Calculated properties

hydroxylated α-Al2O3(0001), with 15.3 bridging OH per nm², C atom (in a molecule with no bond to the surface; bonded to 2 H, O and C) of intact adsorbed SiMe3(OEt), coverage 0.73 per nm² by r2SCAN ΔSCF on r2SCAN+rVV10 geometries (remark: not checked against measurements) -> core-level C 1s binding-energy shift (relative to C bonded to 2 H, O and C in gaseous SiMe3(OEt)) -0.78 eV, initial-state part of the C 1s shift (relative to C bonded to 2 H, O and C in gaseous SiMe3(OEt)) 0.07 eV, final-state (screening) part of the C 1s shift (relative to C bonded to 2 H, O and C in gaseous SiMe3(OEt)) -0.85 eV
a-InGaZnO (In:Ga:Zn = 1:3:6), O atom (bonded to 2 Ga and 1 Zn at 1.85 to 2.02 Å) (the higher in coupling of 2 such), defect-free, quenched sample 5 by HSE06 on r2SCAN geometries (remark: such values missed their lab check; a learned potential made the glass) -> ¹⁷O QCC (C_Q) 5.28 MHz
aminated monoclinic HfO2(001), with 3.8 bridging NH2 and 3.8 bridging OH per nm², then modified (added HCl: 5.7 per nm²), recoil ejection of NH4 from the surface, kick along the outward normal to the group NH4 as a whole, which has no covalent bonds to the surface and whose N lies 0.54 Å below the highest atom, 1.06 nm² cell at 0 K by r2SCAN molecular dynamics (remark: not checked against measurements) -> residual outward E<sub>trans</sub> of escaped NH<sub>3</sub>(ClH) (est., E<sub>recoil</sub> = 1.216 eV) 0.11 eV, residual outward E<sub>trans</sub> of escaped NH<sub>3</sub>(ClH) (est., E<sub>recoil</sub> = 1.677 eV) 0.26 eV, residual outward E<sub>trans</sub> of escaped NH<sub>3</sub>(ClH) (est., E<sub>recoil</sub> = 2.312 eV) 0.41 eV, residual outward E<sub>trans</sub> of escaped NH<sub>3</sub>(ClH) (est., E<sub>recoil</sub> = 2.864 eV) 0.54 eV, residual outward E<sub>trans</sub> of escaped NH<sub>3</sub>(ClH) (est., E<sub>recoil</sub> = 3.188 eV) 0.62 eV, residual outward E<sub>trans</sub> of escaped NH<sub>4</sub> (est., E<sub>recoil</sub> = 6.728 eV) 0.33 eV
amorphous Hf2Si2O5N2, reaction Hf-O + H2 → Hf-H + H-O of one molecule with one Hf-O bond, at one 1.96 Å bond picked for a low transition state, with the attacked Hf bonded to 4 O and 2 N, and the leaving O to 1 Si and 1 Hf at an angle of 131° to the bond by r2SCAN on r2SCAN+rVV10 geometries (remark: not checked against measurements; a learned potential made the glass; the search is unsure in glasses with a metal) -> pre-reactive complex energy relative to the separated reactants (free molecule and empty glass) 0.36 eV
a-InGaO (In:Ga = 3:1), O atom (bonded to 2 In and 1 Ga; 3.62 Å from the defect) at interstitial H (charge +1; as a hydroxyl; nearest metals In at 2.7 Å, In at 2.7 Å, In at 2.8 Å, Ga at 3.1 Å and In at 3.5 Å) by r²SCAN (remark: not checked against measurements; a learned potential made the glass; without the cell's charged background, about 0.2 eV higher per unit of positive charge; with the core hole its sign may differ) -> O 1s binding energy shift in the initial-state approximation, relative to the O mean in the pristine film 0.08 eV, initial-state oxygen 1s core-electron binding energy minus that of the same atom without the defect 0.04 eV
non-crystalline HfO<sub>2</sub> on top of a single WSe<sub>2</sub> monolayer, Hf atom (bonded to 6 O at 1.98 to 2.34 Å; 2.4 Å from the defect's centre; 2.5 Å into the amorphous HfO2 from the interface) at an O vacancy (charge +2; 1.5 Å into the amorphous HfO2 from the interface) in a stack by HSE06 ΔSCF on HSE06+D3(BJ) geometries (remark: atoms' shifts narrowly missed their lab check; one small model of the interface; includes a wider rearrangement of the stack; the frozen core made Hf's shifts 21% too large in test molecules) -> E<sub>B</sub>(Hf 4f, with defect) − E<sub>B</sub>(Hf 4f, same atom without defect) 0.58 eV
rutile SnO2 (P42/mnm), vanadium (V, which isn't a vacancy) on Sn's site, net spin 0 μB at charge +1 and 1 μB at charge 0 by HSE06 + one-dimensional multiphonon theory (remark: other routes probably dominate; depends on where the coupling is taken; such values missed their lab check badly, and real capture can be far faster) -> direct nonradiative multiphonon electron capture cross section at T = 300 K, initial charge state +1 1.2e-16 cm², direct nonradiative multiphonon electron capture cross section at T = 150 K, initial charge state +1 1.4e-16 cm², direct nonradiative multiphonon electron capture cross section at T = 450 K, initial charge state +1 1.2e-16 cm², electron capture coefficient C<sub>n</sub> at 300 K by direct multiphonon capture, initial charge state +1 3e-09 cm³/s, thermal activation energy of σ<sub>n</sub> near 300 K, electron capture at q = +1 0.00 eV
gaseous PCl2(OSiMe3), name: dichloro(trimethylsiloxy)phosphine by CCSD(T)//ωB97X-D3(BJ) (remark: not checked against measurements) -> first vertical ionization energy 9.83 eV, adiabatic ionisation energy 8.88 eV, adiabatic electron affinity 0.90 eV, negative-ion vertical detachment energy 3.15 eV